- R-3m Pt2Te3(0001) on P213 CoSi(111): r2SCAN+rVV10 work of separation 1.47 J m⁻², shortest interfacial contact distance 2.47 angstrom, contact potential difference (CPD) -0.22 eV
- gold(111)–yttrium hexaboride (111) interface: r2SCAN+rVV10 work of separation 1.51 J m⁻², W_adh (upper limit 2 × metal surface energy) 1.51 J m⁻², interface spacing 2.13 angstrom